Simulation summary

According to PBE, tetragonal BaTiO3 (space group P4mm) (+0.5% uniaxial strain along [001]) (remark: doubtful) has an effective mass of electrons of 0.66 m₀. As measured, unstrained BaTiO3 (P4mm) has an electron mass of 6.5 m_e.